Relaxed structures from a DFT study of interstitial O near the interface of Al2O3 on cation-terminated In0.5Ga0.5As(001)

They can include metastable forms and reference structures, such as a clean host or a free molecule. Learned potentials proposed many of the starting structures, and made any amorphous part.

A periodic cell (Al58As48Ga28H2In28O99, charge +1, net moment 1 μB), relaxed in r2SCAN:
263
Lattice="11.849 0 0 0 11.7451 0 0.4268 0.5867 31.418" pbc="T T T"
In 0.451 0.128 0.024
Ga 9.105 3.148 0.088
O 7.886 10.625 0.109
Ga 2.654 3.328 0.211
In 11.448 6.624 0.253
In 6.137 0.086 0.428
Ga 2.915 9.196 0.845
Ga 8.986 9.305 0.817
As 4.375 4.772 1.491
As 7.649 1.831 1.649
As 10.254 4.744 1.644
As 7.534 7.505 1.702
As 1.654 1.69 1.793
As 1.549 7.499 1.825
As 10.551 10.803 1.88
As 4.423 10.669 1.991
In 5.916 3.299 3.042
In 11.889 3.248 3.093
Ga 9.02 0.392 3.213
Ga 3.107 6.112 3.173
Ga 8.883 6.132 3.203
In 6.004 8.99 3.246
In 0.082 9.14 3.313
Ga 2.968 0.374 3.354
As 1.676 4.665 4.607
As 7.515 4.693 4.639
As 7.65 10.546 4.609
As 4.412 1.84 4.658
As 10.319 1.865 4.702
As 4.337 7.636 4.707
As 10.297 7.595 4.67
As 1.688 10.574 4.792
In 5.954 0.23 6.018
Ga 3.014 3.252 6.136
Ga 8.956 3.336 6.113
In 0.1 6.152 6.115
In 5.973 6.183 6.148
Ga 8.959 9.084 6.141
In 11.894 0.343 6.168
Ga 3.04 9.112 6.233
As 7.276 2.047 7.366
As 1.7 1.761 7.625
As 10.359 4.69 7.626
As 4.287 4.799 7.596
As 1.639 7.644 7.64
As 7.607 7.621 7.619
As 4.458 10.565 7.646
As 10.316 10.562 7.614
O 7.847 1.245 8.833
Ga 3.062 0.291 9.097
In 11.937 3.198 9.12
In 5.854 3.387 9.092
Ga 2.983 6.208 9.118
Ga 8.991 6.161 9.089
In 6.035 9.082 9.136
In 11.891 9.104 9.108
Ga 9.136 11.818 9.365
As 7.646 4.664 10.53
As 1.694 10.543 10.547
As 4.445 1.745 10.55
As 1.681 4.694 10.571
As 4.442 7.571 10.575
As 10.37 7.565 10.594
As 10.468 1.686 10.67
As 7.665 10.389 10.707
In 6.105 0.305 12.006
Ga 3.063 3.219 12.005
Ga 9.022 3.196 12.013
Ga 3.036 9.041 11.986
In 6.081 6.124 12.074
In 11.963 6.126 12.117
Ga 8.998 8.939 12.141
In 0.181 0.227 12.162
As 4.441 10.512 13.343
As 1.729 1.818 13.527
As 7.668 1.795 13.493
As 4.447 4.644 13.486
As 10.364 10.447 13.527
As 10.378 4.618 13.556
As 7.674 7.513 13.642
As 1.701 7.638 13.558
Ga 3.137 12.005 14.777
Ga 3.086 6.113 14.944
In 6.009 9.133 14.902
Ga 9.03 12.017 14.901
In 6.005 3.185 15.015
In 11.957 3.204 15.127
Ga 9.05 6.02 15.118
In 11.847 8.971 15.11
As 1.649 10.701 16.212
As 4.543 1.471 16.348
As 7.483 10.76 16.299
As 4.525 7.558 16.384
As 10.399 1.562 16.503
As 1.795 4.709 16.489
As 7.666 4.515 16.557
As 10.407 7.42 16.706
Ga 2.932 9.053 17.421
Ga 8.783 9.113 17.504
Ga 3.095 2.909 17.633
In 6.444 6.441 17.803
In 0.462 0.471 18.036
Ga 8.909 2.802 18.017
O 1.546 8.012 18.145
In 6.109 0.396 18.307
In 0.53 6.191 18.325
O 7.4 8.168 18.387
O 1.642 2.127 18.578
O 7.88 1.485 18.927
O 4.361 3.341 18.936
H 9.692 3.69 19.018
O 2.838 10.029 19.088
O 8.771 10.177 19.113
O 3.385 6.03 19.502
O 4.349 0.71 19.593
Al 1.374 8.994 19.586
O 5.756 10.268 19.66
O 0.759 4.627 19.764
Al 4.598 4.848 19.783
O 6.089 5.84 19.787
Al 7.249 9.307 19.757
O 11.52 9.341 19.819
O 11.692 11.767 19.96
Al 1.18 2.956 20.069
Al 10.218 10.653 20.126
Al 4.065 10.798 20.146
O 11.826 6.964 20.465
Al 4.404 2.253 20.575
Al 8.046 1.479 20.751
O 11.492 2.508 20.806
O 6.305 2.208 20.886
O 2.293 8.327 20.942
Al 3.128 6.822 20.991
O 9.607 0.497 21.112
O 2.632 2.935 21.081
O 7.225 8.221 21.188
Al 0.495 5.518 21.251
Al 11.035 8.346 21.328
O 4.785 4.03 21.367
Al 6.23 6.724 21.358
O 9.62 9.548 21.404
O 8.597 3.105 21.49
Al 11.453 0.86 21.641
O 3.227 10.621 21.794
Al 10.326 3.293 21.931
Al 6.739 3.695 21.9
O 7.373 11.926 21.911
O 2.16 5.668 21.989
O 4.582 6.937 21.978
O 4.336 1.2 22.164
O 10.992 4.913 22.226
O 6.96 5.444 22.349
O 1.283 0.927 22.379
Al 3.102 4.082 22.432
O 9.925 7.395 22.458
Al 8.526 8.56 22.489
O 0.367 9.06 22.511
Al 2.186 9.254 22.463
Al 6.016 1.09 22.605
Al 9.007 11.497 22.805
Al 2.905 12.107 22.814
O 10.889 11.447 23.032
O 11.042 2.311 23.228
O 6.548 2.701 23.349
Al 10.309 6.034 23.48
O 1.633 3.751 23.597
O 2.909 8.103 23.627
O 4.19 4.753 23.689
O 8.577 9.968 23.663
Al 1.08 2.061 23.786
Al 3.833 6.561 23.796
O 7.628 7.691 23.819
Al 11.834 10.227 23.811
O 8.857 1.178 23.94
Al 7.304 5.99 24.035
O 1.821 10.338 24.059
O 8.98 5.178 24.227
O 2.828 1.294 24.349
O 6.193 0.464 24.368
O 11.783 6.365 24.429
Al 7.351 1.784 24.6
Al 1.212 5.111 24.719
O 5.307 6.806 24.728
Al 10.341 1.674 24.881
Al 8.194 8.94 25.088
Al 2.428 8.985 25.09
O 12.118 1.453 25.224
Al 5.068 4.658 25.235
O 6.83 4.787 25.242
O 2.659 5.942 25.245
O 11.043 9.553 25.228
O 6.372 9.543 25.38
O 9.491 7.563 25.543
Al 8.563 4.14 25.697
Al 11.427 7.771 25.694
O 10.26 3.354 25.762
Al 6.093 11.223 25.84
Al 3.717 1.467 25.875
Al 5.416 8.158 25.884
O 4.654 3.029 25.958
O 7.849 2.522 26.071
O 1.268 8.315 26.205
O 3.751 8.759 26.212
O 9.77 0.494 26.254
O 1.059 4.306 26.3
O 4.589 11.803 26.531
O 8.607 9.698 26.688
Al 10.303 10.504 26.686
Al 0.759 1.05 26.834
O 4.558 5.361 26.902
Al 2.643 5.108 27.012
Al 9.396 6.649 27.046
O 11.16 6.569 27.04
O 2.414 1.495 27.113
Al 11.438 3.668 27.071
O 6.588 7.473 27.076
O 12.114 11.176 27.052
O 8.755 5.031 27.247
O 6.961 12.048 27.191
Al 8.477 1.263 27.346
Al 2.615 8.098 27.59
Al 4.882 3.664 27.727
O 11.568 2.075 27.86
O 1.937 6.453 27.977
Al 7.643 8.832 28.026
Al 5.618 6.332 28.12
O 3.127 3.813 28.203
O 10.831 9.452 28.202
Al 5.424 12.103 28.336
Al 12.126 6.207 28.437
O 4.179 7.562 28.405
O 6.071 9.714 28.438
O 4.933 2.092 28.462
O 8.854 2.651 28.538
O 6.298 4.609 28.467
O 8.877 7.458 28.459
Al 12.215 10.423 28.613
Al 3.098 1.959 28.744
Al 8.043 4.208 28.707
O 11.755 4.498 28.671
O 1.963 9.526 28.684
O 9.239 12.034 28.792
O 3.72 11.905 29.135
Al 10.529 1.442 29.199
Al 10.002 8.474 29.449
Al 5.201 8.57 29.424
O 8.443 9.492 29.523
O 6.196 7.117 29.736
O 11.441 7.183 29.669
Al 3.027 10.479 29.75
O 11.737 11.787 29.704
Al 8.075 11.154 29.765
O 6.523 12.03 29.815
O 1.737 2.145 29.909
Al 0.641 3.542 30
O 8.337 4.746 30.424
O 10.896 2.687 30.564
O 4.184 9.388 30.58
H 4.144 3.275 30.684
O 1.482 4.669 31.049
O 10.478 8.829 31.168
O 2.136 10.794 31.236
In 6.964 6.221 31.413

A periodic cell (Al58As48Ga28H2In28O99, charge -1, net moment 1 μB), relaxed in r2SCAN:
263
Lattice="11.849 0 0 0 11.7451 0 0.4268 0.5867 31.418" pbc="T T T"
In 6.531 5.652 0.019
In 0.48 0.115 0.076
Ga 9.1 3.142 0.081
O 7.884 10.612 0.132
Ga 2.698 3.325 0.236
In 11.427 6.646 0.276
In 6.124 0.074 0.451
Ga 2.925 9.175 0.868
Ga 8.982 9.289 0.853
As 4.388 4.769 1.507
As 7.636 1.836 1.622
As 10.259 4.734 1.625
As 7.542 7.489 1.738
As 1.718 1.679 1.812
As 1.547 7.496 1.849
As 10.562 10.787 1.877
As 4.432 10.639 2.017
In 0.088 3.265 3.071
In 5.99 3.359 3.094
Ga 9.007 0.382 3.177
Ga 8.856 6.048 3.242
Ga 3.113 6.1 3.199
In 6.021 8.978 3.297
Ga 3.011 0.36 3.417
In 0.109 9.172 3.362
As 10.326 1.865 4.58
As 1.722 4.632 4.641
As 10.313 7.561 4.621
As 7.675 10.543 4.624
As 4.51 1.823 4.665
As 7.633 4.571 4.733
As 4.358 7.6 4.742
As 1.698 10.6 4.859
In 6.024 0.232 6.1
In 6.051 6.103 6.141
In 0.134 6.17 6.095
Ga 8.979 9.008 6.12
Ga 3.128 3.219 6.159
In 11.789 0.451 6.305
Ga 3.054 9.102 6.276
Ga 9.34 2.878 6.604
As 1.824 1.752 7.622
As 4.425 4.713 7.638
As 7.574 7.628 7.624
As 10.357 10.402 7.572
As 7.464 1.724 7.664
O 10.492 1.715 7.673
As 10.392 4.828 7.671
As 1.697 7.591 7.659
As 4.483 10.537 7.667
Ga 9.326 0.573 8.802
In 11.84 3.08 9.012
Ga 3.122 0.291 9.106
Ga 3.049 6.123 9.13
Ga 8.986 6.221 9.107
In 11.922 9.035 9.126
In 5.972 3.241 9.154
In 6.088 9.129 9.2
As 1.651 4.633 10.514
As 1.675 10.568 10.537
As 7.781 10.62 10.5
As 4.441 1.731 10.633
As 7.645 4.705 10.566
As 4.438 7.59 10.569
As 10.346 7.597 10.644
As 10.371 1.755 10.733
In 6.141 0.244 11.992
Ga 3.029 3.244 12
Ga 3.016 9.052 11.968
Ga 8.923 9.083 12.032
In 11.963 0.232 12.129
Ga 8.989 3.255 12.086
In 11.976 6.099 12.065
In 6.057 6.155 12.079
As 4.419 10.519 13.346
As 1.679 1.825 13.509
As 7.621 1.81 13.522
As 4.422 4.664 13.494
As 1.672 7.642 13.542
As 10.314 10.475 13.531
As 10.377 4.667 13.587
As 7.664 7.59 13.596
Ga 3.101 12.019 14.747
Ga 9.007 0.307 14.904
Ga 3.064 6.134 14.929
In 5.988 9.141 14.891
In 5.966 3.199 15.016
In 11.941 3.213 15.118
Ga 9.024 6.083 15.086
In 11.816 8.981 15.069
As 1.621 10.705 16.2
As 4.502 1.477 16.345
As 7.464 10.77 16.307
As 4.503 7.573 16.388
As 10.377 1.589 16.52
As 7.648 4.545 16.536
As 1.781 4.721 16.488
As 10.386 7.448 16.705
Ga 2.906 9.066 17.408
Ga 8.764 9.128 17.5
Ga 3.076 2.922 17.625
In 6.427 6.455 17.789
In 0.444 0.485 18.017
Ga 8.886 2.841 18.008
O 1.539 8.01 18.158
In 6.097 0.406 18.27
In 0.498 6.197 18.294
O 7.389 8.172 18.396
O 1.633 2.132 18.588
O 7.862 1.51 18.928
O 4.347 3.344 18.944
H 9.647 3.723 19.035
O 2.819 10.04 19.091
O 8.757 10.183 19.128
O 3.386 6.035 19.511
O 4.35 0.714 19.603
Al 1.367 8.998 19.587
O 5.735 10.255 19.678
O 0.747 4.639 19.765
Al 4.598 4.854 19.78
O 6.088 5.846 19.791
Al 7.232 9.312 19.757
O 11.515 9.349 19.831
O 11.685 11.773 19.958
Al 1.172 2.97 20.067
Al 10.211 10.658 20.122
Al 4.056 10.8 20.141
O 11.817 6.978 20.478
Al 4.396 2.261 20.568
Al 8.038 1.49 20.742
O 11.49 2.515 20.82
O 6.298 2.219 20.898
O 2.289 8.336 20.948
Al 3.123 6.829 20.992
O 9.602 0.508 21.112
O 2.622 2.944 21.086
Al 0.488 5.529 21.248
O 7.222 8.227 21.196
Al 11.032 8.357 21.336
O 4.778 4.041 21.371
Al 6.224 6.73 21.356
O 9.62 9.563 21.417
O 8.592 3.112 21.501
Al 11.453 0.856 21.624
O 3.22 10.634 21.802
Al 10.321 3.298 21.94
Al 6.733 3.706 21.905
O 7.371 11.938 21.913
O 2.153 5.677 21.994
O 4.577 6.946 21.983
O 4.33 1.219 22.171
O 10.986 4.922 22.23
O 1.276 0.936 22.384
Al 3.098 4.091 22.431
O 6.954 5.455 22.356
O 9.92 7.406 22.467
Al 8.521 8.569 22.492
O 0.364 9.067 22.521
Al 2.182 9.264 22.468
Al 6.012 1.104 22.6
Al 9.008 11.503 22.798
Al 2.901 12.123 22.813
O 10.891 11.457 23.028
O 11.036 2.336 23.252
O 6.546 2.712 23.355
Al 10.304 6.041 23.484
O 1.631 3.757 23.602
O 2.906 8.112 23.632
O 4.185 4.76 23.694
O 8.573 9.978 23.667
Al 1.065 2.071 23.787
Al 3.829 6.569 23.797
O 7.63 7.699 23.828
Al 11.831 10.238 23.815
O 8.862 1.176 23.944
Al 7.296 6.001 24.042
O 1.815 10.344 24.07
O 8.975 5.187 24.236
O 6.195 0.47 24.366
O 2.823 1.298 24.354
O 11.777 6.37 24.436
Al 7.356 1.786 24.594
Al 1.206 5.115 24.724
O 5.305 6.821 24.725
Al 10.336 1.686 24.897
Al 8.195 8.949 25.091
Al 2.422 8.99 25.096
O 12.115 1.454 25.228
Al 5.063 4.656 25.238
O 6.822 4.796 25.246
O 2.651 5.951 25.245
O 11.041 9.562 25.231
O 6.372 9.552 25.38
O 9.495 7.573 25.551
Al 8.558 4.149 25.709
Al 11.423 7.776 25.703
O 10.26 3.366 25.783
Al 6.102 11.233 25.844
Al 3.719 1.466 25.878
Al 5.415 8.168 25.887
O 4.653 3.03 25.957
O 7.852 2.528 26.057
O 1.264 8.32 26.211
O 3.748 8.761 26.215
O 9.769 0.505 26.27
O 1.057 4.306 26.304
O 4.594 11.804 26.529
O 8.606 9.71 26.685
Al 10.303 10.513 26.691
Al 0.765 1.05 26.835
O 4.55 5.365 26.896
Al 2.64 5.109 27.015
O 11.159 6.567 27.05
O 2.419 1.492 27.116
Al 11.442 3.668 27.092
Al 9.394 6.659 27.054
O 6.587 7.479 27.072
O 12.123 11.175 27.054
O 6.971 12.056 27.195
O 8.735 5.053 27.251
Al 8.479 1.289 27.369
Al 2.619 8.097 27.597
Al 4.877 3.665 27.731
O 11.569 2.066 27.861
O 1.935 6.454 27.977
Al 7.637 8.849 28.026
Al 5.614 6.34 28.123
O 3.125 3.811 28.199
O 10.833 9.458 28.197
Al 5.436 12.097 28.348
O 4.18 7.56 28.407
O 6.053 9.717 28.419
O 4.934 2.088 28.454
O 8.787 2.678 28.527
O 6.276 4.622 28.471
Al 12.125 6.21 28.453
O 8.874 7.477 28.459
Al 12.232 10.41 28.61
Al 8.02 4.232 28.72
O 11.77 4.497 28.686
O 1.978 9.523 28.686
Al 3.102 1.952 28.754
O 9.261 12.064 28.821
O 3.729 11.898 29.137
Al 10.608 1.392 29.234
Al 5.204 8.572 29.425
Al 9.999 8.488 29.452
O 8.442 9.519 29.504
O 6.208 7.128 29.731
O 11.449 7.203 29.671
O 11.782 11.761 29.715
Al 3.038 10.475 29.766
Al 8.096 11.177 29.794
O 6.532 12.025 29.822
O 1.733 2.126 29.901
Al 0.661 3.536 30.023
O 8.336 4.77 30.423
O 10.911 2.673 30.555
O 4.193 9.382 30.585
H 4.149 3.258 30.669
O 1.521 4.652 31.056
O 10.462 8.838 31.163
O 2.151 10.779 31.249

A periodic cell (Al58As48Ga28H2In28O99), relaxed in r2SCAN:
263
Lattice="11.849 0 0 0 11.7451 0 0.4268 0.5867 31.418" pbc="T T T"
In 6.553 5.649 0.011
In 0.491 0.121 0.054
Ga 9.124 3.16 0.084
O 7.903 10.623 0.121
Ga 2.727 3.335 0.187
In 11.451 6.659 0.262
In 6.151 0.079 0.45
Ga 9.006 9.311 0.839
Ga 2.94 9.185 0.859
As 4.42 4.762 1.51
As 7.674 1.837 1.637
As 10.296 4.749 1.633
As 7.569 7.502 1.725
As 1.796 1.667 1.762
As 1.578 7.488 1.833
As 10.579 10.807 1.878
As 4.458 10.638 2.014
In 0.19 3.274 2.983
In 5.957 3.279 3.069
Ga 9.072 0.432 3.205
Ga 3.158 6.113 3.188
Ga 8.917 6.115 3.221
In 6.057 8.993 3.289
In 0.118 9.15 3.314
Ga 3.037 0.355 3.404
As 10.468 1.929 4.557
As 1.74 4.664 4.615
As 7.689 10.594 4.621
As 4.49 1.815 4.722
As 7.538 4.682 4.665
As 4.375 7.628 4.734
As 10.322 7.611 4.665
As 1.689 10.583 4.821
Ga 9.173 3.416 5.985
In 5.966 0.159 6.116
In 0.161 6.189 6.085
Ga 8.985 9.109 6.139
In 11.855 0.374 6.162
Ga 3.056 3.228 6.158
In 6 6.162 6.181
Ga 3.024 9.083 6.234
O 8.746 1.997 7.051
As 1.676 1.772 7.629
As 4.399 4.689 7.642
As 10.398 4.803 7.601
As 7.598 7.664 7.62
As 10.297 10.585 7.637
As 1.673 7.614 7.66
As 4.382 10.527 7.673
As 7.362 1.392 7.953
Ga 3.017 0.284 9.101
In 11.864 3.202 9.073
Ga 3.015 6.12 9.108
Ga 8.992 6.207 9.065
In 5.97 9.051 9.139
In 11.892 9.093 9.085
In 5.962 3.257 9.175
Ga 8.905 11.81 9.303
As 7.645 4.724 10.548
As 4.382 1.73 10.597
As 10.303 1.696 10.571
As 1.631 4.667 10.559
As 4.388 7.546 10.592
As 10.347 7.594 10.599
As 1.642 10.555 10.556
As 7.554 10.39 10.737
Ga 2.997 3.217 12.012
Ga 8.982 3.223 12.013
Ga 2.983 9.035 11.976
In 6.019 0.295 12.074
In 11.911 0.256 12.078
In 6.041 6.131 12.085
In 11.937 6.125 12.092
Ga 8.961 8.953 12.128
As 4.366 10.49 13.381
As 1.632 1.81 13.5
As 7.62 1.815 13.5
As 4.398 4.643 13.489
As 10.306 10.474 13.518
As 10.349 4.63 13.558
As 7.633 7.533 13.646
As 1.652 7.64 13.56
Ga 3.051 12.011 14.759
Ga 8.984 0.29 14.896
Ga 3.047 6.118 14.934
In 5.974 9.134 14.914
In 5.952 3.188 15.017
In 11.92 3.212 15.122
Ga 9.01 6.028 15.102
In 11.799 8.986 15.085
As 1.598 10.698 16.221
As 4.486 1.46 16.336
As 7.454 10.765 16.309
As 4.489 7.554 16.389
As 10.36 1.575 16.506
As 1.765 4.711 16.491
As 7.628 4.521 16.551
As 10.373 7.426 16.696
Ga 2.901 9.056 17.412
Ga 8.758 9.115 17.499
Ga 3.071 2.913 17.626
In 6.417 6.447 17.797
In 0.426 0.486 18.026
Ga 8.875 2.817 18.011
O 1.527 8.007 18.152
In 6.084 0.397 18.282
In 0.493 6.194 18.307
O 7.377 8.17 18.389
O 1.622 2.128 18.582
O 7.854 1.492 18.928
O 4.344 3.338 18.937
H 9.651 3.702 19.021
O 2.821 10.029 19.087
O 8.756 10.173 19.119
O 3.383 6.031 19.505
O 4.34 0.709 19.597
Al 1.362 8.993 19.587
O 5.736 10.259 19.67
O 0.745 4.633 19.764
Al 4.592 4.845 19.78
O 6.083 5.837 19.791
Al 7.23 9.307 19.757
O 11.51 9.344 19.827
O 11.678 11.769 19.96
Al 1.168 2.964 20.068
Al 10.205 10.653 20.124
Al 4.051 10.795 20.142
O 11.813 6.97 20.471
Al 4.393 2.254 20.572
Al 8.032 1.482 20.747
O 11.484 2.511 20.813
O 6.294 2.213 20.895
O 2.285 8.328 20.944
Al 3.121 6.823 20.99
O 9.596 0.502 21.112
O 2.619 2.938 21.083
Al 0.486 5.523 21.248
O 7.218 8.221 21.193
Al 11.027 8.352 21.333
O 4.774 4.034 21.369
Al 6.222 6.723 21.356
O 9.613 9.554 21.411
O 8.588 3.107 21.496
Al 11.447 0.856 21.631
O 3.217 10.625 21.796
Al 10.317 3.295 21.937
Al 6.732 3.7 21.904
O 7.365 11.932 21.917
O 2.151 5.671 21.99
O 4.575 6.94 21.98
O 4.327 1.207 22.168
O 10.985 4.917 22.229
O 1.274 0.93 22.382
Al 3.097 4.086 22.43
O 6.952 5.449 22.355
O 9.919 7.401 22.465
Al 8.519 8.564 22.491
O 0.362 9.063 22.516
Al 2.18 9.255 22.464
Al 6.007 1.098 22.606
Al 9.002 11.501 22.803
Al 2.897 12.111 22.815
O 10.885 11.452 23.028
O 11.035 2.325 23.242
O 6.542 2.707 23.355
Al 10.305 6.039 23.484
O 1.632 3.754 23.6
O 2.906 8.107 23.63
O 4.186 4.756 23.691
O 8.574 9.974 23.666
Al 1.069 2.067 23.785
Al 3.832 6.565 23.797
O 7.63 7.696 23.827
Al 11.831 10.234 23.812
O 8.857 1.178 23.945
Al 7.296 5.997 24.041
O 1.817 10.341 24.063
O 8.976 5.184 24.234
O 6.192 0.469 24.372
O 2.824 1.292 24.352
O 11.781 6.368 24.432
Al 7.352 1.788 24.599
Al 1.209 5.113 24.721
O 5.309 6.815 24.724
Al 10.338 1.683 24.891
Al 8.198 8.945 25.091
Al 2.427 8.988 25.093
O 12.116 1.455 25.226
Al 5.066 4.65 25.234
O 6.826 4.79 25.245
O 2.657 5.947 25.245
O 11.045 9.559 25.23
O 6.377 9.548 25.384
O 9.497 7.569 25.548
Al 8.562 4.147 25.705
Al 11.428 7.774 25.699
O 10.262 3.362 25.777
Al 6.104 11.228 25.846
Al 3.723 1.462 25.874
Al 5.42 8.162 25.885
O 4.658 3.025 25.956
O 7.853 2.526 26.066
O 1.269 8.319 26.209
O 3.753 8.759 26.212
O 9.774 0.502 26.265
O 1.06 4.307 26.302
O 4.598 11.801 26.534
O 8.612 9.706 26.688
Al 10.308 10.511 26.689
Al 0.766 1.052 26.832
O 4.559 5.361 26.896
Al 2.645 5.108 27.011
O 11.163 6.568 27.046
O 2.422 1.489 27.112
Al 11.444 3.67 27.085
Al 9.399 6.656 27.051
O 6.593 7.476 27.075
O 12.124 11.177 27.053
O 6.974 12.052 27.199
O 8.748 5.045 27.25
Al 8.485 1.28 27.362
Al 2.623 8.097 27.593
Al 4.885 3.662 27.728
O 11.577 2.073 27.863
O 1.942 6.454 27.977
Al 7.646 8.844 28.026
Al 5.622 6.333 28.121
O 3.129 3.809 28.194
O 10.838 9.46 28.199
Al 5.439 12.097 28.347
Al 12.131 6.212 28.445
O 4.187 7.56 28.405
O 6.067 9.717 28.428
O 4.94 2.088 28.457
O 8.826 2.669 28.535
O 6.292 4.615 28.47
O 8.882 7.471 28.46
Al 12.232 10.418 28.611
Al 3.108 1.95 28.743
Al 8.037 4.223 28.715
O 11.775 4.5 28.683
O 1.978 9.524 28.685
O 9.261 12.053 28.811
O 3.733 11.899 29.138
Al 10.584 1.416 29.223
Al 10.007 8.487 29.449
Al 5.212 8.569 29.424
O 8.447 9.509 29.514
O 6.209 7.12 29.737
O 11.452 7.197 29.67
O 11.775 11.777 29.712
Al 3.043 10.473 29.759
Al 8.096 11.169 29.782
O 6.536 12.029 29.827
O 1.752 2.136 29.905
Al 0.671 3.542 30.012
O 8.351 4.766 30.423
O 10.92 2.686 30.562
H 4.202 3.331 30.616
O 4.201 9.383 30.583
O 1.532 4.653 31.056
O 10.487 8.851 31.16
O 2.158 10.779 31.246
